Within PET-MAD, by classical dynamics, β-SrBr$_2$ (Fm$\bar{3}$m, #225) (element: Br, temperature: 600, vacancies: 2) is found to have a log₁₀ of the bromine self-diffusion coefficient (or its upper limit) from molecular dynamics with a universal machine-learning potential at 600 K with 2% of Br sites vacant of -6.51 cm²/s and a log₁₀ σ_Br (ionic, 600 K, 2% of Br sites vacant, universal-potential MD, value or upper limit) of -1.58 S/cm.